First-principles data

## bare (100) face of TiN, reaction [C2H3O2]* + RuCpEt(CO)2 → [C2H3O2]Ru(C5H5)Et(CO)* + CO (RuCpEt(CO)2 = dicarbonyl(cyclopentadienyl)(ethyl)ruthenium) at a full inhibitor layer of acetic acid (bound by AcOH → C2H3O2* + ½ H2; 5.6 per nm²), 1.78 nm² cell
optB88-vdW//r2SCAN+rVV10 results
remark: not checked against measurements; from a constrained structure, not a true saddle
transition-state energy (relative to the separated reactants): 4.56 eV
activation barrier (from the adsorbed state): 5.15 eV

## bare W(110) slab, reaction C11H26NSi* + H2O → C11H27NOSi + H* at a full inhibitor layer of (dimethylamino)dimethyl(octyl)silane (bound by SiMe2(nOct)(NMe2) → SiC11H26N* + CH3*; 1.3 per nm²), 1.48 nm² cell
r2SCAN+rVV10 results
remark: this method missed its lab check on layers' densities and losses; crowded by its periodic images; the reference surface relaxed to a lower form
transition-state energy (relative to the separated reactants): 1.06 eV

## a-HfO2 (6.7 OH/nm²), reaction O-[C2H6ClSi]* + HfCl4 → O-HfCl3* + [C2H6ClSi]Cl at a full inhibitor layer of dichlorodimethylsilane (bound by SiMe2Cl2 + H* → SiC2H6Cl* + HCl; 3.3 per nm²), 1.19 nm² cell
r2SCAN+rVV10 results
remark: not checked against measurements; from a constrained structure, not a true saddle; one patch of a glass that a learned potential made
transition-state energy (relative to the separated reactants): 1.65 eV
activation barrier (from the adsorbed state): 2.33 eV

## methylated amorphous SiO2 as a model for SiOCH, with 2.8 Si–CH3 nm⁻² and 1.4 OH nm⁻², reaction OH* + Si(OH)(OtBu)3 → C12H27O4Si* + H2O (Si(OH)(OtBu)3 = tris(tert-butoxy)(hydroxy)silane) at a full inhibitor layer of (dimethylamino)trimethylsilane (bound by SiMe3(NMe2) + H* → SiC3H9* + C2H7N; 0.7 per nm²), 1.45 nm² cell
HSE06-D3(BJ)//r2SCAN+rVV10 results
remark: not checked against measurements; one patch of a glass that a learned potential made; the slab may have a lower form
transition-state energy (relative to the separated reactants): 0.85 eV
activation barrier (from the adsorbed state): 1.85 eV
shift of the transition-state energy by the inhibitor (inhibited less uninhibited surface, each at its best site): 0.47 eV
reaction energy (from the separated reactants to the adsorbed products): 0.43 eV
reaction energy (from the separated reactants to the separated products): 0.14 eV